formula; system; method; remark; quadrupole coupling C_Q of ⁶⁷Zn [MHz]
underdense amorphous InGaZnO₄ of density 4.75 g/cm³; "Zn atom (bonded to 3 O; to 4 O without the defect; 2.59 Å from the defect) at an O vacancy holding two H (charge +2; as one H on metal and a hydroxyl; the missing O was bonded to 1 In, 1 Ga and 1 Zn; nearest metals Ga at 1.8 Å, In at 2.1 Å, Zn at 2.6 Å, Ga at 3.1 Å and Zn at 3.8 Å)"; HSE06 on r2SCAN geometries; "such values missed their lab check; a learned potential made the glass"; 55.3